Calculated properties

Calculations on S<sub>O</sub>–Sn<sub>Hf</sub> in monoclinic hafnia (charge +1, spin 1/2, on the O site with 3 Hf at a mean 2.08 Å, about C1 symmetry, nucleus: Hf with 6 O at 2.03 to 2.23 Å and 1 S at 2.82 Å, 2.82 Å from the atom with the most spin) with DD-PBE0 on HSE06 geometries (remark: this charge is never the stable one; the isotropic part lacks core polarization) yield an isotropic hyperfine coupling constant of ¹⁷⁷Hf of 6.97 MHz and a dipolar ¹⁷⁷Hf hyperfine coupling constant T (A∥ = a<sub>iso</sub> + 2T) of 4.15 MHz.